As1 Cu3 S3 Se1 (space group #8); LDA (remark: doubtful: it includes the strain energy of another functional's geometry); ΔHf -0.26 eV per atom
Ag1 Hf1 Zr1 (space group #71); PET-MAD-S 1.6 (machine-learned potential); ΔHf -0.10 eV per atom
Ti2GaN (space group R-3m); r2SCAN+rVV10; ΔHf -1.33 eV per atom
Ti2InN (space group R3m); vdW-DF2 (remark: doubtful: it includes the strain energy of another functional's geometry); ΔHf -0.95 eV per atom
Fe1 Mn1 O10 V3 (space group #12); PBE+U; ΔHf -2.13 eV per atom
Co1 Rh1 Ta1 Zn1 (space group #216); TM (remark: doubtful: it includes the strain energy of another functional's geometry); ΔHf -0.37 eV per atom
Be1 Cl6 Ge1 K1 Na1 (space group #146); HSE06; ΔHf -1.49 eV per atom
Ag2 S3 Si1 (space group #9); PBEsol; ΔHf -0.38 eV per atom
In3GaAs2Sb2 (space group P3m1); r²SCAN; ΔHf -0.25 eV per atom
Y2Pt3Pd3 (space group Pmmm); SevenNet-l3i5 (machine-learned potential); ΔHf -0.94 eV per atom
Ir2 Pd3 Ru1 Si3 (space group #8); r²SCAN; ΔHf -0.51 eV per atom
C2H12In2N2 (space group #14); PET-MAD-S 1.6+D3(BJ) (machine-learned potential); ΔHf 0.02 eV per atom